| crystal | case | method | remark | bond length O-Ga [Å] | bond length O-Hf (to the adsorbate) [Å] |
|---|---|---|---|---|---|
| am-InGaZnO4 with a surface OH concentration of 6.9 per nm² | surface O atom (bonded to Ga, and to Hf of the adsorbate; 0.6 Å below the adsorbate-free surface's top heavy atom) beside the adsorbed product of the step O-H* + O-Hf(NMe2)3* → (O)2Hf(NMe2)2* + HNMe2 (earlier: Hf(NMe2)4 binds at O-H and loses NMe2 as HNMe2), adsorbed at an areal density of 0.86/nm² | r2SCAN+rVV10 | one small patch, and a learned potential made the glass; the surface is metastable, as it has a lower form; the product may have lower forms | 1.79 | 1.95 |